Task: estimate the r2SCAN+rVV10 result for a shorted capacitor of wurtzite AlN (0001) between O-ended IrO2(101) electrodes (8 cation planes thick, rutile IrO2 strained to fit the film, single domain, at the interface that the polarization points toward) (remark: not checked against measurements; an electrode reconstructed; an interface reacted).
Answer: areal density of contacts from the film's Al to the electrode's O 8.0 per nm², shortest length of contacts from the film's Al to the electrode's O 1.78 Å, mean length of contacts from the film's Al to the electrode's O 1.81 Å, areal density of contacts from the film's Al to the electrode's Ir 8.0 per nm², shortest length of contacts from the film's Al to the electrode's Ir 2.47 Å and mean length of contacts from the film's Al to the electrode's Ir 2.73 Å